Computed values

With r2SCAN, we obtain for tetragonal V₂SbO₅ (I4₁/amd, tetragonal) a maximum local spin moment of 1.950 μ_B.
With PBE+D3(BJ), we obtain for trigonal V₂Sn₂S₇Se (P3m1, trigonal) (-2% strain applied along the [112̄0] axis) a maximum local spin moment of 1.016 μ_B, an E(ε) − E(0) of 2.714 meV/atom and a uniaxial normal stress (compression negative) of -2.358 GPa.